Computed values

| compound | symmetry | case | functional | remark | result |
|---|---|---|---|---|---|
| NbPt3S4Se4 | P-6m2 | - | v2-sregTM | - | density of states within about 0.4 eV of the Fermi level 0.599 states/eV per atom |
| Sc$_{8}$Ge$_{4}$P | R$\bar{3}$m | pressure: 5 GPa | PBEsol | doubtful: the average over energy may be far from the value at the Fermi level itself, and can even change the other way | density of states within about 0.4 eV of the Fermi level 0.850 states/eV per atom |
| MnFe5Ga4 | P4/mmm | - | PET-OMat-S (machine-learned potential) | - | energy of formation -0.04 eV/atom |
| C$_{8}$H$_{6}$I$_{4}$ | P$\bar{1}$ | - | SCAN | doubtful | mean electron mass 5.03 m_e |